Crystal, Case, Functional, d_min(B–N) at the defect [Å], d_min(Be–N) at the defect [Å]
GaN, "Be-B pair (Beᵢ–B_Ga), charge state +2, Cs symmetry", HSE06 at r2SCAN's lattice, 1.460, 1.649